Computed values

1. SnS2 (tin disulfide), 2D slab: PBE average in-plane Young's modulus of the sheet 81.89 N/m
2. orthorhombic SnHfS4 (Cmmm, #65): PBE cell volume per atom 23.4 A^3/atom